Simulation summary

Crystal; Symmetry; System; Theory; Remark; Result
Mo_i in amorphous Al3O3N; -; charge state q = +2, arithmetic mean over cells; HSE06 on r2SCAN geometries; "not checked against measurements; a learned potential made the glass; a lower path may be missing"; energy barrier to migrate 10 Å from the most stable site 3.44 eV
amorphous GaZnO_x (Ga/Zn = 1/5); -; "Zn atom (with a share of the trapped electrons; neighbours O at 1.97, 1.98 and 2.16 Å; nearest metal Zn at 2.48 Å; 1.66 Å from the defect) at an O vacancy holding one H (charge -1; as H on metal; the missing O was bonded to 4 Zn; nearest metals Zn at 1.6 Å, Zn at 1.7 Å, Zn at 1.7 Å, Zn at 2.2 Å and Zn at 3.5 Å)"; r²SCAN; "such values missed their lab check; a learned potential made the glass; metals trap two of the electrons, and in HSE06 such forms are almost never as stable as charge +1"; "⁶⁷Zn C_Q 19.7 MHz; quadrupole asymmetry parameter η 0.78"
HfO2; Pca21; Al on Hf's site next to interstitial H, charge +1, spin 1/2, about C1 symmetry, nucleus: O with 1 H at 0.98 Å, 1 Al at 1.94 Å and 2 Hf at 2.37 to 2.57 Å, 2.73 Å from the atom with the most spin; HSE06; "a lower, rearranged state exists; the electron may be partly the host's own"; "¹⁷O A_iso -6.88 MHz; anisotropic part b of the ¹⁷O hyperfine interaction (A∥ = a_iso + 2b) -3.98 MHz; ¹⁷O nuclear quadrupole coupling e²Qq/h -4.84 MHz; η 0.89; integrated spin magnetization in the atom's Voronoi volume 0.019 electrons; s-orbital spin population in the atom's PAW sphere 0.001 electrons"
amorphous GaZnO_x (Ga/Zn = 5/1); -; "Ga atom (bonded to 4 O; to 5 O without the defect; 2.08 Å from the defect) at an O vacancy (charge +2; the missing O was bonded to 2 Ga and 1 Zn; nearest metals Ga at 2.0 Å, Ga at 2.1 Å, Zn at 2.5 Å, Ga at 3.6 Å and Zn at 3.7 Å)"; HSE06 on r2SCAN geometries; "such values missed their lab check; a learned potential made the glass; the sign means little, as η is near 1"; ⁷¹Ga C_Q -14.8 MHz
rhodium aluminide; Pm-3m; self-supporting film (orientation (110), thickness 5.05 nm), number of atomic layers: 24, T: 300 K, transport axis: [001]; PBEsol on rescaled r2SCAN geometries; not checked against measurements; "Sharvin conductance per unit width with E_F shifted by -0.2 eV 27.7 G₀/nm; Sharvin conductance per unit width with E_F shifted by -0.1 eV 29.5 G₀/nm; Sharvin conductance per unit width with E_F shifted by +0.1 eV 34.1 G₀/nm; Sharvin conductance per unit width with E_F shifted by +0.2 eV 40.2 G₀/nm"
rutile TiO2 with 1 Ga for Ti and 1 Sb for Ti in 16 formula units; -; lowest arrangement found, stress-free, space group Fmm2, the ideal rutile cell's axes a ≤ b; PBEsol; "the same calculation in PBEsol on the r2SCAN+rVV10 structure missed its lab check; its symmetry isn't settled"; "optical dielectric constant along the a axis 6.81; high-frequency dielectric constant along b 6.81; c-axis electronic dielectric constant 8.16"
free-standing defect-free H-phase WSe2 monolayer with one Cr adatom, at 4% biaxial tensile strain; -; -; RPBE on r2SCAN+rVV10 geometries; "not checked against measurements; the top is a crossing of two electronic states"; "through-sheet diffusion barrier from where the atom lands 0.55 eV; energy barrier for passing through the monolayer from its lowest-energy site 1.03 eV"
initially bare amorphous InGaZnO4, after adsorbing 3.4 HCl per nm²; -; removal of one surface atom as GaCl3(g), 1.16 nm² cell; rev-vdW-DF2//r2SCAN+rVV10; "not checked against measurements; a rebuilt layer, which a real surface needn't reach; an upper bound; one patch of a glass that a learned potential made"; ΔE_removal at the most favorable site found, with any ligands drawn from the surface 4.88 eV
amorphous GaZnO_x (Ga/Zn = 2/1); -; "Ga atom (bonded to 5 O; 3.45 Å from the defect) at interstitial H (charge +1; as a hydroxyl; nearest metals Ga at 2.4 Å, Ga at 2.5 Å, Zn at 2.5 Å, Ga at 2.6 Å and Ga at 3.4 Å)"; LAK on r2SCAN geometries; "such values missed their lab check; a learned potential made the glass; includes a lasting rearrangement of the glass"; ⁷¹Ga C_Q 9.6 MHz
monoclinic HfO2(010) between Mo(110) electrodes with 5.6 more O per nm²; -; "O atom (bonded to 2 Hf at 2.02 to 2.06 Å and 1 Mg at 2.06 Å; bonded to the added Mg; 4.5 Å into the monoclinic HfO2(010) from the electrode's outer plane) at Mg on Hf's site (3.2 Å into the monoclinic HfO2(010) from the electrode's outer plane) in a stack"; PBEsol ΔSCF on r2SCAN geometries; "atoms' shifts narrowly missed their lab check; one small model of the interface"; "O 1s chemical shift relative to the same atom in the absence of the defect -0.49 eV; initial-state component of the O 1s CLS vs. the same atom in the defect-free cell -0.60 eV; final-state relaxation contribution to the O 1s BE shift vs. the same atom with no defect 0.11 eV"
splitting of Ru(CH2CHCHCH2)(CO)3* into Ru(CH2CHCHCH2)(CO)2* and CO* on the (0001) face of ruthenium with preadsorbed hydrogen at 10.1 × 10¹⁴ cm⁻²; -; cell cross-section 1.59 nm^2; rev-vdW-DF2; "this method missed its lab check on clean surfaces' barriers; the search may have missed a lower arrangement of the layer"; "TS energy vs. gas-phase reactant -3.05 eV; change in transition-state energy from the clean surface, with both energies relative to the gas 0.48 eV"
cation-codoped polar orthorhombic HfO2 containing Ba (3.12% of cation sites) and Mo (3.12% of cation sites); -; fully relaxed, one Hf30BaMoO64 special quasirandom structure (SQS), single-domain, x_1 along the long axis and x_3 along P, with P referenced to fluorite; r²SCAN; "not checked against measurements; functionals disagree widely"; piezoelectric modulus e33 -1.72 C/m2
isolated Ru(ads) at step B (triangular microfacet) of Mg(0001); -; -; PBEsol; "the same calculation in r2SCAN+rVV10 missed its lab check on metal adatoms; the adatom is metastable, as it's lower once it enters or rearranges the surface; functionals disagree on its spin"; adatom binding energy at the foot of the step, relative to the free atom (negative if bound) -5.557 eV
hafnium zirconate; Cmmm; Ar_i defect; DD-RSH-CAM; "the guest may have taken a host atom's site; this charge state isn't settled"; nearest-neighbor Ar-Hf distance (charge state +2) 2.52 Å
H_i point defect near the interface of a-La2O3 on a-SiO2; -; distance to interface 1 = 2.8 Å, in a-La2O3, local coordination 1 La + 1 O at q = +1, 4 La at q = -1; HSE06; "one site in one model; a metastable level; the H stays a proton, with its electrons on the stack's own atoms; this method missed its lab check; includes rebonding"; "vertical trap level E_T − E_V(a-La2O3) for charge 0 → +1 2.77 eV; relaxation energy after the vertical transition from charge 0 to +1 1.36 eV; mass-weighted atomic displacement on charge capture or emission, ΔQ (+1/0) 8.1 amu^½ Å"
Ir_4 cluster on α-cristobalite SiO2(101) (2.4 OSiMe3/nm², 2.4 OH/nm²); -; non-reacted adsorption configuration; HSE06+D3(BJ)//r2SCAN+rVV10; "the same calculation in r2SCAN+rVV10 missed its lab check; may include a change of the surface itself; an atom lies within the surface; rests on an intact structure that is metastable against reacting with the surface; the flat form isn't level"; E_upright/heaped − E_flat 0.05 eV
CF2 on anatase TiO2(001) after fluorination, bearing 4.7 terminal F per square nanometre; -; coverage 0.78 per nm², reacted: split into CF (on O and Ti) and F (on Ti), 1 C-F bond opened; ωB97M-V//r2SCAN+rVV10; "not checked against measurements; the real surface's reconstruction is left out; other products may be lower"; reactive adsorption energy E_ads vs. gas-phase adsorbate (more negative = stronger binding) -2.02 eV
amorphous InGaZnO_x (In/Ga/Zn molar ratio 5/1/6); -; "In atom (bonded to 6 O; to 7 O without the defect; 3.96 Å from the defect) at an O vacancy with one H 2.7 Å away (charge -1; as H on metal; the missing O was bonded to 1 In and 3 Zn; the metals nearest to the vacant site are Zn at 1.6 Å, Zn at 1.8 Å, In at 2.0 Å, Zn at 2.2 Å and Zn at 3.1 Å)"; LAK on r2SCAN geometries; "such values missed their lab check, which had only other elements; a learned potential made the glass; it may ionize in a larger cell; metals trap two of the electrons, and in HSE06 such forms are almost never as stable as charge +1"; ¹¹⁵In quadrupole coupling C_Q (eQV_zz/h) 210 MHz
hydroxylated monoclinic ZrO2(-111) surface (4.5 bridging OH/nm²); -; "surface Zr atom (bonded to 6 O, and to N of the adsorbate; 1.3 Å below the adsorbate-free surface's top heavy atom) beside intact adsorbed (3-aminopropyl)triethoxysilane, 0.75 nm⁻² coverage"; r2SCAN ΔSCF on r2SCAN+rVV10 geometries; "its lab check passed, but had no case like this; its calibration, in a metal, may not carry over; a bond of the surface opens; less sure for a transition metal in a compound"; Zr 3d5/2 binding energy (referenced to the vacuum level of the adsorbate-free surface, calibrated to one measured line) 186.27 eV
W(CO)6 on fluorinated r-SnO2(110) with terminal and bridging F densities of 4.7 and 4.7 nm⁻²; -; molecular adsorbate, areal density 0.78 nm⁻²; rev-vdW-DF2//r2SCAN+rVV10; "not checked against measurements; the gap nearly closes, so it's sensitive to the cell and method; depends on the slab's thickness"; energy of adsorption, negative when adsorption is favorable -0.69 eV
titanium ruthenium phosphide (TiRuP); P-62m; -; LAK; "not checked against measurements; the lattice has imaginary phonons at 295 K in one or more functionals"; "ballistic conductance per unit area across the (0001) plane 0.707 ×10¹⁵ S/m²; ballistic conductance per unit area across the (10-10) plane 0.326 ×10¹⁵ S/m²; ballistic conductance per unit area across the (11-20) plane 0.324 ×10¹⁵ S/m²; ballistic conductance per unit area across the (10-11) plane 0.628 ×10¹⁵ S/m²; average Sharvin conductance per unit area over all plane orientations 0.488 ×10¹⁵ S/m²"
CuAl2; I4/mcm; free-standing 0.99 nm thick (110) film, 9 atomic layers, both faces Al-terminated and cut 1.35 Å above the next Al layer, with 4.9 Cl atoms/nm² adsorbed in an ordered layer on the top face; r²SCAN; this method missed its lab check on elements' work functions; electron work function W, mean of the top and bottom sides 4.47 eV
interstitial O near the interface of SiO2 on 4H-SiC(11-20); -; 3.5 Å into the amorphous SiO2 from interface 1, bonded to 1 O + 1 Si at charge +1, bonded to 2 Si at charge -2; r²SCAN; "one site in one model; the defect moves or rebonds away from this site; not converged with the cell's size; its depth differs with its charge; the same calculation in HSE06 missed its lab check"; effective correlation energy U (negative for negative-U behavior), charge state -1 -1.03 eV
amorphous InGaZnO_x (In/Ga/Zn molar ratio 4/2/3); -; hydroxyl's O at interstitial H (charge +1); LAK with a full core hole on r2SCAN geometries; "such values missed their lab check; a learned potential made the glass; some sites aren't minima in HSE06; some sites include a lasting rearrangement of the glass"; "mean O K-edge absorption onset over 24 sites (cross-section threshold 0.25 Mb, 1 eV broadening, calibrated to the measured ZnO peak) 533.38 eV; minimum O K-edge absorption onset over 24 sites (cross-section threshold 0.25 Mb, 1 eV broadening, calibrated to the measured ZnO peak) 532.60 eV; photon energy at which the O K-edge absorption cross-section rises to 0.25 Mb (highest of 24 sites, 1 eV broadening, calibrated on the experimental ZnO peak) 533.95 eV; 1σ spread in the O K-edge onset energy across 24 sites 0.30 eV; mean O K-edge onset energy of the 6 sites coordinated by 2 In and 1 Zn (at a cross section of 0.25 Mb, 1 eV broadening, aligned to the experimental ZnO peak) 533.34 eV; mean O K-edge absorption onset over the 4 sites bonded to 3 In (cross-section threshold 0.25 Mb, 1 eV broadening, calibrated to the measured ZnO peak) 533.32 eV"
isolated Ni atom on a WS2 monolayer under 1.5% in-plane biaxial tensile strain; -; -; transition-state theory on PBEsol with r2SCAN+rVV10's prefactor; the same calculation in r2SCAN+rVV10 missed its lab check on barriers; "rate constant k_hop(25 °C) per path, easiest direction 0.0011 s⁻¹; rate constant k_hop(100 °C) per path, easiest direction 1.5 s⁻¹; rate constant k_hop(250 °C) per path, easiest direction 5900 s⁻¹; rate constant k_hop(400 °C) per path, easiest direction 580000 s⁻¹"
B4 zinc(II) oxide; -; (Ag_Zn–S_O) defect complex, charge 0, spin 1/2, about C3v symmetry, nucleus: O with 4 Zn at 1.96 to 1.98 Å, 5.41 Å from the atom with the most spin, mean of 3 alike; HSE06; -; local p-channel spin population (PAW-sphere projection) 0.012 electrons
Sc-doped wurtzite ZnO with Sc on 8.33% of cation sites and charge-compensating vacancies on 4.17% of cation sites; -; fully relaxed, single Zn42Sc4O48 SQS; LDA; "not checked against measurements; functionals disagree widely"; squared thickness-mode coupling factor k_t² 15.3 %
HO2⁻(aq) oxidation of the Si–C bond of the SiC or SiCO cluster model Si(OH)F2–CH2SiH3; -; 1 M etchant, +3 explicit H2O, multi-step oxidation; ωB97M-V/SMD//B3LYP-D4; "this method missed its lab check; the change with temperature is unreliable; B3LYP-D4 and ωB97M-V disagree, so the saddle may be misplaced; probably too high, as this functional overestimates saddles with a long O-O bond"; "Gibbs free energy of activation ΔG‡ at 80 °C for the greatest climb from the reactants or any previously reached minimum (whether or not on the path) 120.6 kJ/mol; base-10 logarithm of the per-bond Eyring rate in s⁻¹ at 80 °C and an etchant concentration of 1 mol L⁻¹ -5.0"
zinc-blende carborundum; -; (B_Si–B_Si) defect complex, 3C polytype, charge -1, Cs symmetry, local vibrational mode: the 3rd highest of 4, mostly of atoms other than the defect's B and B, in a phonon gap; RPBE at r2SCAN's lattice; its lab check passed, but had no case like this; harmonic frequency ω 706 cm⁻¹
cubic indium sesquioxide; -; Zn_In defect, C2-symmetric In site, neutral, 1 unpaired electron, 1×10²⁰ defects cm⁻³; r2SCAN + T-matrix and Boltzmann transport; "this method missed its lab check; leaves out scattering by the defect's spin or reorientation; the change in the bonds probably reaches beyond the atoms calculated; sensitive to a small gap between the defect's levels"; "loss of lattice thermal conductivity (LTC) at 300 K 7.5 %; 1/κ_defective − 1/κ_pristine at 300 K 6.0 m K/kW"
wurtzite gallium(III) nitride; P6_3mc; (In_Ga–Li_Ga) defect complex, charge 0, spin 1, about C1 symmetry, nucleus: Li with 4 N at 1.91 to 2.26 Å, part of the defect, 2.26 Å from the atom with the most spin; r2SCAN on HSE06 geometries; -; "isotropic HFCC of ⁷Li -9.48 MHz; ⁷Li dipolar hyperfine coupling T (A∥ = a_iso + 2T) -1.15 MHz; nuclear quadrupole coupling constant of lithium-7 0.36 MHz; integrated spin magnetization in the atom's Voronoi volume 0.045 electrons"
Co at the Cu(111)/Al-terminated wurtzite AlN(0001) coincidence interface; -; solute coverage 1 atom per 0.72 nm², 13:9 coincidence cell, 13.9° rotation, AlN strained -2.2% and -2.2%; r²SCAN; "not checked against measurements; an idealized interface, with no sites tried inside the AlN"; solute segregation energy to the lowest-energy site from a substitutional site in bulk Cu (negative if bound) -0.02 eV